DFT results

DFT (r2SCAN) predicts that an O atom (bonded to 3 Ga and 1 Zn at 1.91 to 2.06 Å) in amorphous-phase InGaZnO4 (defect-free, melt-quenched sample 2) (remark: such values missed their lab check; a learned potential made the glass) has a nuclear quadrupole coupling constant C_Q of ¹⁷O of -2.86 MHz and an asymmetry parameter of the nuclear quadrupole interaction of 0.75.